{"compound": "LaPtAs", "system": "slab model of the (110) surface, approximately 7 Å thick, indexed in the ordered unit cell, with Eu on the outermost La sites", "method": "DFT (PBEsol)", "magnetic moment [μB per atom]": 0.91}
{"compound": "monoclinic CuAlSeTe", "space_group": "Cc", "system": "(0 1 0) face, 4.1 Å slab", "method": "DFT (PBEsol)", "ionization energy [eV]": 5.68}